First-principles data

1. rhombohedral LaAlO3 (R-3c), Mn on Al's site, in its lowest form at each charge: DD-r2SCAN (remark: not checked against measurements) transition level ε(0/-) measured from the VBM 4.01 eV
2. wurtzite gallium(III) nitride (#186), interstitial tantalum, spin state with total moment 1 μB for defect charge +4 and 0 μB for defect charge +3, metastable form of the defect at charge +3: DFT (r2SCAN) (remark: the same atoms are lower as another defect; this method missed its lab check) transition level ε(4+/3+) measured from the VBM 0.65 eV, transition level ε(4+/3+) measured down from the CBM 1.71 eV
3. baddeleyite (zirconium oxide), substitutional bismuth on the zirconium site, total spin moment of 1 μB in the 0 charge state and 0 μB in the -1 charge state: DFT (r2SCAN) (remark: one charge is never the lowest (negative U); this method missed its lab check) transition level ε(0/-) measured from the VBM 1.27 eV, transition level ε(0/-) measured down from the CBM 2.89 eV
4. Re on Sn's site in free-standing monolayer 1T-SnS2: r2SCAN+rVV10 + spin-orbit coupling (remark: such values missed their lab check) transition level ε(0/-) measured from the VBM 1.64 eV, transition level ε(0/-) measured down from the CBM 0.32 eV, (0/-1) transition level referenced to vacuum -5.47 eV, transition level ε(-/2-) measured from the VBM 2.46 eV, transition level ε(-/2-) measured down from the CBM -0.50 eV, (-1/-2) transition level referenced to vacuum -4.65 eV
5. 4H-carborundum (#186), substitutional phosphorus on the carbon site adjacent to substitutional vanadium on the silicon site, lowest formation energy configuration for each q: DD-r2SCAN (remark: not checked against measurements) transition level ε(+/0) measured from the VBM 1.64 eV, pressure coefficient of the energy separation from the VBM up to the (+1/0) level 12 meV/GPa, pressure coefficient of the depth of the (+1/0) charge transition level below the conduction band edge -9 meV/GPa
6. 2H-aluminium nitride, substitutional magnesium on the aluminum site adjacent to substitutional yttrium on the aluminum site, lowest formation energy configuration for each q: DFT (r2SCAN) (remark: not checked against measurements) transition level ε(0/-) measured from the VBM 0.56 eV, pressure coefficient of the energy separation from the VBM up to the (0/-1) level 5 meV/GPa, pressure coefficient of the depth of the (0/-1) charge transition level below the conduction band edge 37 meV/GPa
7. HfZrO4 (P21), Zn on Zr's site, an ordered alloy: hybrid DFT (HSE06) (remark: the host's gap may be too narrow) transition level ε(0/2-) measured from the VBM 1.40 eV, transition level ε(0/2-) measured down from the CBM 4.33 eV
8. monoclinic HfO2 (P21/c), interstitial Ni, net spin 0 μB at charge +2 and 1 μB at charge +1: DFT (r2SCAN) (remark: this method missed its lab check) transition level ε(2+/+) measured from the VBM 2.07 eV, transition level ε(2+/+) measured down from the CBM 2.51 eV
9. OH on S's site in free-standing monolayer 1T-HfS2: r2SCAN+rVV10 (remark: such values missed their lab check) transition level ε(+/-) measured from the VBM 1.58 eV, transition level ε(+/-) measured down from the CBM 0.04 eV, (+1/-1) transition level referenced to vacuum -5.13 eV
10. cubic indium sesquioxide, substitutional molybdenum on the indium site adjacent to substitutional zinc on the indium site, lowest formation energy configuration for each q: hybrid DFT (HSE06) (remark: not checked against measurements) transition level ε(2+/+) measured from the VBM 1.96 eV, pressure coefficient of the energy separation from the VBM up to the (+2/+1) level -12 meV/GPa, pressure coefficient of the depth of the (+2/+1) charge transition level below the conduction band edge 49 meV/GPa
11. an extra W atom in hydrogenated amorphous silicon, with 10% H, mean over cells' lowest sites: PBEsol on r2SCAN geometries (remark: not checked against measurements; a learned potential made the glass; charge or spin leaves the guest in some cells; an electronic state is unsure; inside a band) transition level ε(2+/+) measured from the VBM -0.01 eV
12. indium gallium zinc oxide (#10), substitutional tin on the gallium site adjacent to a zinc antisite on the gallium site, ordered-cation model, N↑ − N↓ equivalent to 1 μB at q = +1 and 0 μB at q = 0: DFT (r2SCAN) (remark: one charge would lose its carrier to a band; depends on the cell's size; this method missed its lab check) transition level ε(+/0) measured from the VBM -0.10 eV, transition level ε(+/0) measured down from the CBM 1.89 eV
13. Ru_i in amorphous GeSe, energetically preferred site of each cell, arithmetic mean over cells: DFT (r2SCAN) (remark: not checked against measurements; a learned potential made the glass; charge or spin leaves the guest in some cells; inside a band) transition level ε(4+/3+) measured from the VBM -0.19 eV, transition level ε(3+/2+) measured from the VBM -0.01 eV
14. C-type yttrium(III) oxide, substitutional calcium on the yttrium site adjacent to interstitial hydrogen, lowest formation energy configuration for each q: HSEsol (remark: its two charges lie on unlike sites or axes; not checked against measurements) transition level ε(+/0) measured from the VBM 0.32 eV, pressure coefficient of the energy separation from the VBM up to the (+1/0) level -10 meV/GPa, pressure coefficient of the depth of the (+1/0) charge transition level below the conduction band edge 37 meV/GPa
15. interstitial Ir atom in sp²-bonded a-BN, energetically preferred site of each cell, arithmetic mean over cells: PBEsol on r2SCAN geometries (remark: not checked against measurements; the glass is a bond-switching model; the guest binds to a flaw of the glass in some cells; an electronic state is unsure) transition level ε(2+/+) measured from the VBM 0.05 eV
16. Ni_ad on free-standing ML 2H-WSe₂ at 4% tensile biaxial strain: rev-vdW-DF2 (remark: the same atoms are lower as another defect; such values missed their lab check) transition level ε(+/0) measured from the VBM -0.21 eV, transition level ε(+/0) measured down from the CBM 1.31 eV, (+1/0) transition level referenced to vacuum -5.64 eV
17. GaAl3P4 (P-43m), interstitial Mo, an ordered alloy: DD-RSH-CAM (remark: a lower state may be missing; less sure for a partly filled d or f shell; a charge may not be stable; this method missed its lab check) transition level ε(3+/2+) measured from the VBM 0.15 eV, transition level ε(3+/2+) measured down from the CBM 2.31 eV
18. α-TeO2 (P41212), Mn on Te's site: DD-RSH-CAM (remark: less sure for a partly filled d or f shell; a charge may not be stable; the host's gap may be too wide; this method missed its lab check) transition level ε(3+/2+) measured from the VBM 0.28 eV, transition level ε(3+/2+) measured down from the CBM 4.69 eV, transition level ε(2+/+) measured from the VBM 0.29 eV, transition level ε(2+/+) measured down from the CBM 4.68 eV, transition level ε(+/0) measured from the VBM 0.49 eV, transition level ε(+/0) measured down from the CBM 4.48 eV
19. ordered Mg₀.₅Zn₀.₅O (#26), substitutional beryllium on the zinc site, alloy with an ordered atomic arrangement: DD-RSH-CAM (remark: the host's gap may be too wide) transition level ε(2+/+) measured from the VBM 0.99 eV, transition level ε(2+/+) measured down from the CBM 4.75 eV, transition level ε(+/0) measured from the VBM 1.82 eV, transition level ε(+/0) measured down from the CBM 3.91 eV
20. bixbyite lanthanum(III) oxide, interstitial tungsten: G0W0@r2SCAN + r2SCAN relaxation energies (remark: a lower state may be missing; spin-orbit coupling matters here, and is left out; less sure for a partly filled d or f shell; r2SCAN misplaces the host's 4f levels; an unsure finite-size correction; the host's gap may be too narrow; not converged with the cell's size; not checked against measurements) transition level ε(6+/5+) measured from the VBM 2.10 eV
21. 3C-gallium(III) phosphide, phosphorus vacancy, total spin moment of 1 μB in the -2 charge state and 0 μB in the -3 charge state: DFT (r2SCAN) (remark: one charge is never the lowest (negative U); the same atoms are lower as another defect; this method missed its lab check) transition level ε(2-/3-) measured from the VBM 1.73 eV, transition level ε(2-/3-) measured down from the CBM 0.11 eV
22. cristobalite-like germanium(IV) selenide (#122), interstitial platinum: G0W0@r2SCAN + r2SCAN+rVV10 relaxation energies (remark: a lower state may be missing; spin-orbit coupling matters here, and is left out; less sure for a partly filled d or f shell; not converged with the cell's size; not checked against measurements) transition level ε(2+/+) measured from the VBM 0.39 eV, transition level ε(+/0) measured from the VBM 0.66 eV
23. alpha-aluminium oxide (#167), interstitial nitrogen, total spin moment of 2 μB in the +1 charge state and 1 μB in the 0 charge state: DD-r2SCAN (remark: the same atoms are lower as another defect) transition level ε(+/0) measured from the VBM 3.50 eV, transition level ε(+/0) measured down from the CBM 6.65 eV
24. rutile (titania), substitutional copper on the titanium site, total spin moment of 4 μB in the +1 charge state and 3 μB in the 0 charge state: HISS (remark: the same atoms are lower as another defect; depends on the cell's size; the host itself traps this carrier about as well; this method missed its lab check) transition level ε(+/0) measured from the VBM 0.93 eV, transition level ε(+/0) measured down from the CBM 3.22 eV